Computed values

Q: What does PET-MAD-S 1.6 (machine-learned potential) give for Ga₅NAs₄ in #119?
A: The bulk modulus B is 79 GPa.

Task: estimate the SevenNet-l3i5 (machine-learned potential) result for W₂Pb₃N₆ in #139.
Answer: bulk modulus B 111 GPa

Task: estimate the MACE-MPA-0 (machine-learned potential) result for Co₂MgB₂ in #139.
Answer: bulk modulus B 166 GPa

Task: estimate the HSE06 result for Ga₆Si₅ in #167.
Answer: bulk modulus B 80 GPa

Q: What does PET-OMat-S (machine-learned potential) give for InCoRuSc in #216?
A: The bulk modulus B is 137 GPa.

Task: estimate the PBEsol result for CuIrRuW in #47.
Answer: bulk modulus B 306 GPa

Q: What does PET-OMAD-S (machine-learned potential) give for AgAlSiTe2Se2 in C2?
A: The bulk modulus B is 33 GPa.

Task: estimate the PBEsol result for Ca2RhAgGa in Imm2.
Answer: bulk modulus B 66 GPa

Task: estimate the PBEsol result for Al₃Fe₃Pt₂RuTi₃ in #44.
Answer: bulk modulus B 212 GPa

Q: What does PBEsol give for Ru₃VO₈ in #71?
A: The bulk modulus B is 268 GPa.

Task: estimate the HSE06 result for Ni₂CuTa₄ in #65.
Answer: bulk modulus B 213 GPa

Task: estimate the HSE06 result for InNi₃C in #221.
Answer: bulk modulus B 208 GPa

Task: estimate the HSE06 result for Sn2GePb9 in P3m1.
Answer: bulk modulus B 33 GPa

Q: What does PET-OMAD-S (machine-learned potential) give for Li₆H₅F in #12?
A: The bulk modulus B is 48 GPa.

Q: What does HISS give for GaInCu₂Se₃S in #1?
A: The bulk modulus B is 68 GPa.

Q: What does PBEsol give for Pd₂NbTi in #123?
A: The bulk modulus B is 194 GPa.

Task: estimate the HSEsol result for Ni₃Cu₃Pt₂ in #69 (remark: doubtful).
Answer: bulk modulus B 186 GPa

Task: estimate the PBEsol+D3 result for Cs2MgPbS4 in I-42m.
Answer: bulk modulus B 26 GPa

Q: What does PET-OMat-S (machine-learned potential) give for NiZrP in #187?
A: The bulk modulus B is 177 GPa.

Q: What does PBEsol give for Ag2Ga2SeTe3 in C2?
A: The bulk modulus B is 51 GPa.

Task: estimate the PBEsol result for Ta₂Nb in #227.
Answer: bulk modulus B 196 GPa

Task: estimate the PBEsol result for SnAlAg in #216.
Answer: bulk modulus B 74 GPa

Task: estimate the SevenNet-l3i5 (machine-learned potential) result for AlSnMn in #131.
Answer: bulk modulus B 78 GPa

Task: estimate the PET-OMAD-S (machine-learned potential) result for ordered In₀.₅Ga₀.₅Sb in #129 (remark: doubtful: the cell is unstable against strain in DFT).
Answer: bulk modulus B 46 GPa

Q: What does PET-OMat-S (machine-learned potential) give for InSi₃C₃N in #6?
A: The bulk modulus B is 183 GPa.

Q: What does PET-MAD-S 1.6+D3(BJ) (machine-learned potential) give for InBi₃S₆ in #160?
A: The bulk modulus B is 39 GPa.

Task: estimate the PBEsol result for GaFeMn₂ in #123.
Answer: bulk modulus B 188 GPa

Q: What does PET-OMAD-S (machine-learned potential) give for InBiTe₂ in #166?
A: The bulk modulus B is 37 GPa.

Q: What does rVV10 give for Zr₂WS₃Se₃ in #156?
A: The bulk modulus B is 40 GPa.

Task: estimate the MACE-MPA-0 (machine-learned potential) result for Ir₆RuZr in #123.
Answer: bulk modulus B 321 GPa

Q: What does HSE06 give for BaAu2In in R-3m?
A: The bulk modulus B is 49 GPa.

Task: estimate the MACE-MPA-0 (machine-learned potential) result for ordered Mg₀.₈Hg₀.₂Te in #160.
Answer: bulk modulus B 33 GPa